crystal  space group  case  functional  result
AgCuCl2  P3m1  (11-20)-oriented surface, slab thickness = 5.9 Å  PBE  ionization energy 5.58 eV
Bi2InSb3Te9  Cm  -  PBE+D3(BJ)  volume 32.0 Å³/atom